[PET-OMAD-S (machine-learned potential)] Sn2Pb3BeTe6 [C2/m, #12]: shear modulus (Hill average) = 17.36 GPa, Young's modulus (Hill average) = 44.64 GPa, Poisson's ratio (Hill average) = 0.285, longitudinal speed of sound in a polycrystal = 2.774 km/s, transverse speed of sound in a polycrystal = 1.520 km/s, elastic Debye temperature = 162.2 K
[SevenNet-0+D3(BJ) (machine-learned potential)] Ba2AsTaO6 [Fm-3m]: shear modulus (Hill average) = 62.22 GPa, Young's modulus (Hill average) = 165.1 GPa, Poisson's ratio (Hill average) = 0.326, longitudinal speed of sound in a polycrystal = 5.787 km/s, transverse speed of sound in a polycrystal = 2.938 km/s, elastic Debye temperature = 402.7 K